Calculations on In2Al2Te3S3 (Cm) with HSE06+D3(BJ) (remark: doubtful: the cell and its end members may not have kept one structure) yield an InAlS3–InAlTe3 mixing energy (C2/m endmembers as reference) of 34.07 meV atom⁻¹.